Computed values

formula & space group & system & method & remark & result \\
\hline
Pb$_{5}$SnSiC & I$\bar{4}$, tetragonal & - & DFT-PBEsol & doubtful: the cell and its end members may not have kept one structure & ΔH$_{mix}$ relative to SnPb$_{5}$Si$_{2}$ (I$\bar{4}$) and SnPb$_{5}$C$_{2}$ (I$\bar{4}$) 8.222 meV/atom \\
ZrNb5N6 & R32 & - & DFT-HSE06 & doubtful: it includes the strain energy of another functional's geometry & formation energy per atom -1.28 eV atom⁻¹ \\
LiAgGa2S4 & I-4 & - & r²SCAN+D3(BJ)-ATM & - & formation energy per atom -0.97 eV atom⁻¹ \\
Pt$_{2}$SnS$_{2}$Se$_{4}$ & C2, monoclinic & - & optB86b-vdW & doubtful: it includes the strain energy of another functional's geometry & formation energy per atom -0.42 eV atom⁻¹ \\
Co$_{2}$Si & Fm$\bar{3}$m, cubic & - & DFT (LDA) & doubtful & total magnetic moment per atom 0.00 μB per atom \\
TiHf$_{2}$S$_{3}$Se$_{3}$ & R3, rhombohedral & - & MS-B86bl & - & electron effective mass 0.61 m_0 \\
BiSr$_{4}$Te$_{2}$Br & I4/mmm, tetragonal & - & PBEsol+D3 & - & bulk modulus 34 GPa \\
CuLu$_{2}$La & P4mm, tetragonal & - & AM05 & - & average DOS within approximately ±0.2 eV of the Fermi level 1.441 states/eV per atom; avg. Fermi velocity v$_{F}$ 2.390 10⁵ m/s \\
In$_{4}$TiSc$_{3}$ & I4/mmm, tetragonal & - & DFT-r2SCAN & without LO-TO splitting & highest phonon wavenumber at q = 0 (without LO–TO splitting) 250 1/cm \\
AgCNS & C2/c & at 8 GPa & DFT-PBEsol & - & lowest q = 0 optical phonon frequency ν$_{opt}$ (minus sign if imaginary) 23.43 1/cm; average high-frequency dielectric constant 6.545; directionally averaged long-wavelength refractive index 2.558 \\
TiPtGa & P63/mmc & - & DFT-r2SCAN & - & formation energy per atom -0.90 eV atom⁻¹ \\
Ag3NiAl4 & P4/mmm & - & DFT-r2SCAN & without LO-TO splitting & highest phonon wavenumber at q = 0 (without LO–TO splitting) 335 1/cm \\
dhcp Pd & - & - & GFN1-xTB (tight binding) & without LO-TO splitting & highest phonon wavenumber at q = 0 (without LO–TO splitting) 190 1/cm \\
eta-AuSn4 & Ccce & - & optB88-vdW & - & average DOS within approximately ±0.2 eV of the Fermi level 0.442 states/eV per atom \\
GaNiV$_{4}$C$_{2}$ & P$\bar{6}$m2, hexagonal & - & DFT-PBEsol & - & atomic volume 11.1 A^3/atom \\
Si9C & R3m & - & HISS & doubtful & calculated minimum direct band gap 0.395 eV \\